According to LDA, Ti2Ga (space group P63/mmc) has a density of states within about 0.2 eV of the Fermi energy of 1.144 states/eV per atom. According to rSCAN, Li2PdGa (space group F-43m) has a density of states within about 0.2 eV of the Fermi energy of 0.344 states/eV per atom and an average Fermi velocity of 9.044 10⁵ m/s. According to PBEsol, Ti3PtSi4 (space group Pm) (under biaxial strain of -1% in the (001) plane) has a density of states within about 0.2 eV of the Fermi energy of 0.619 states/eV per atom, a strain energy of 1.939 meV/atom and an average in-plane stress (σxx + σyy)/2 (tensile > 0) of -2.047 GPa. At the PBE level, Fe6CoPt (space group P4/mmm) shows a density of states within about 0.2 eV of the Fermi energy of 0.603 states/eV per atom, a spin polarisation near the Fermi level of -44.75 % and a highest spin magnetic moment among all atomic sites of 2.754 μ_B.